First-principles data

Q: What does GGA-PBEsol give for interfacial diffusion of Si at the Ru(0001)/TiN(111) coincidence interface with Ti-terminated TiN (matched at 16:13 surface cells, rotated by 13.9°, TiN strained by 0.3% and 0.3%) (remark: the same calculation in r2SCAN missed its lab check; an idealized interface)?
A: The energy of substitutional Si above the most favourable Si configuration there is 0.00 eV and the energy of substitutional Si paired with an Ru-site vacancy, relative to the lowest-energy Si state there is 1.61 eV.